compound, symmetry, functional, result
LaMg2Bi2, Cmcm, r2SCAN+rVV10, average La Bader charge 1.43 e; average Mg Bader charge 0.67 e; average Bi Bader charge -1.30 e
Y3RhIn5, P-62m, DFT (r2SCAN), average Y Bader charge 1.60 e; average Rh Bader charge -1.40 e; average In Bader charge -0.68 e
HfZrAs2Te2, Imm2, DFT (r2SCAN), average Hf Bader charge 1.74 e; average Zr Bader charge 1.68 e; average As Bader charge -0.88 e; average Te Bader charge -0.83 e
Mn3Sn3Te2O16, Cm, r2SCAN+U, average Mn Bader charge 1.75 e; average Sn Bader charge 2.55 e; average Te Bader charge 3.39 e; average O Bader charge -1.23 e